First-principles data

Q: What does PET-OMAD-S (machine-learned potential) give for SrZn3Cu2 in P6/mmm?
A: The shear modulus (Hill average) is 35.09 GPa, the Young's modulus (Hill average) is 91.07 GPa, the elastic constant C11 is 106.3 GPa, the elastic constant C12 is 45.37 GPa, the elastic constant C13 is 61.28 GPa and the elastic constant C33 is 139.9 GPa.

Q: What does LDA give for WMo2Si6 in C222 (remark: doubtful)?
A: The shear modulus (Hill average) is 161.0 GPa, the Young's modulus (Hill average) is 391.9 GPa, the Poisson's ratio (Hill average) is 0.217, the longitudinal speed of sound in a polycrystal is 7.634 km/s, the transverse speed of sound in a polycrystal is 4.588 km/s and the elastic Debye temperature is 640.4 K.

Q: What does PET-MAD-S 1.6 (machine-learned potential) give for InGaSb2 in P3m1?
A: The shear modulus (Hill average) is 24.62 GPa, the Young's modulus (Hill average) is 62.35 GPa, the elastic constant C11 is 79.66 GPa, the elastic constant C12 is 29.91 GPa, the elastic constant C13 is 21.43 GPa and the elastic constant C33 is 95.42 GPa.

Task: estimate the MACE-MPA-0 (machine-learned potential) result for Sn2GeSiO8 in C2.
Answer: shear modulus (Hill average) 18.41 GPa, Young's modulus (Hill average) 40.69 GPa, Poisson's ratio (Hill average) 0.105, longitudinal speed of sound in a polycrystal 3.430 km/s, transverse speed of sound in a polycrystal 2.278 km/s and elastic Debye temperature 282.1 K

Task: estimate the PET-MAD-S 1.6 (machine-learned potential) result for Ge3Sn3P8 in P-6.
Answer: shear modulus (Hill average) 20.75 GPa, Young's modulus (Hill average) 52.62 GPa, elastic constant C11 66.08 GPa, elastic constant C12 21.41 GPa, elastic constant C13 17.33 GPa and elastic constant C33 100.5 GPa

Q: What does MACE-MPA-0 (machine-learned potential) give for Mg9ZnCd2O12 in C2/m?
A: The shear modulus (Hill average) is 83.18 GPa, the Young's modulus (Hill average) is 209.7 GPa, the highest zone-centre vibration of the computed cell is 571.8 cm⁻¹ and the energy of mixing from Mg3ZnO4 and Mg3CdO4 in the R-3m structure is 9.552 meV/atom.

Task: estimate the PBEsol result for ilmenite-type LiTaO3.
Answer: shear modulus (Hill average) 37.94 GPa, Young's modulus (Hill average) 99.80 GPa, elastic constant C11 230.8 GPa, elastic constant C12 113.2 GPa, elastic constant C13 20.16 GPa and elastic constant C33 122.0 GPa
Experimentally, LiTaO3 (R3c) has a Young's modulus of 200 GPa (approximate value). Experimentally, LiTaO3 (trigonal, R3c) has a shear modulus of 92.02 GPa (298 K, Hill average of measured adiabatic single-crystal elastic constants).

Q: What does PBE give for RuPtGeSi in P21?
A: The shear modulus (Hill average) is 54.26 GPa, the Young's modulus (Hill average) is 148.6 GPa, the Poisson's ratio (Hill average) is 0.369, the longitudinal speed of sound in a polycrystal is 4.784 km/s, the transverse speed of sound in a polycrystal is 2.178 km/s and the elastic Debye temperature is 300.4 K.

Q: What does PET-MAD-S 1.6 (machine-learned potential) give for SnGeSi6C8 in Cm?
A: The shear modulus (Hill average) is 157.5 GPa, the Young's modulus (Hill average) is 372.1 GPa, the highest zone-centre vibration of the computed cell is 911.6 cm⁻¹ and the energy of mixing from SnSi3C4 and GeSi3C4 in the R3m structure is 2.654 meV/atom.

Task: estimate the PET-MAD-S 1.6 (machine-learned potential) result for HgSnNP in P3m1.
Answer: shear modulus (Hill average) 25.58 GPa, Young's modulus (Hill average) 68.50 GPa, elastic constant C11 114.8 GPa, elastic constant C12 55.86 GPa, elastic constant C13 36.94 GPa and elastic constant C33 148.8 GPa

Task: estimate the PBE result for BaSr2Ti3O9 in P-3m1.
Answer: shear modulus (Hill average) 107.1 GPa, Young's modulus (Hill average) 264.7 GPa, elastic constant C11 313.7 GPa, elastic constant C12 95.94 GPa, elastic constant C13 91.91 GPa and elastic constant C33 316.0 GPa

Q: What does EAM (force field) give for WMo6 in C2/m?
A: The shear modulus (Hill average) is 129.2 GPa and the Young's modulus (Hill average) is 335.4 GPa.

Task: estimate the MACE-MPA-0 (machine-learned potential) result for CoMg2Zn2O5 in Imm2.
Answer: shear modulus (Hill average) 73.07 GPa, Young's modulus (Hill average) 189.6 GPa, highest zone-centre vibration of the computed cell 493.9 cm⁻¹ and energy of mixing from CoZn4O5 and CoMg4O5 in the Immm structure -6.195 meV/atom

Task: estimate the PBEsol result for InGaSe2 in Pmn21.
Answer: shear modulus (Hill average) 23.18 GPa, Young's modulus (Hill average) 56.98 GPa and Poisson's ratio (Hill average) 0.229

Task: estimate the MACE-MPA-0 (machine-learned potential) result for ScAlO3 in R-3.
Answer: shear modulus (Hill average) 96.56 GPa, Young's modulus (Hill average) 248.8 GPa, elastic constant C11 347.3 GPa, elastic constant C12 151.4 GPa, elastic constant C13 111.0 GPa and elastic constant C33 326.0 GPa
In the lab, ScAlO3 (perovskite, Pnma) shows a shear modulus of 140 GPa (isotropic aggregate value).

Task: estimate the PET-OMat-S (machine-learned potential) result for Al5P2As3 in I-4m2.
Answer: shear modulus (Hill average) 41.94 GPa, Young's modulus (Hill average) 105.5 GPa, elastic constant C11 137.2 GPa, elastic constant C12 27.81 GPa, elastic constant C13 53.24 GPa and elastic constant C33 110.8 GPa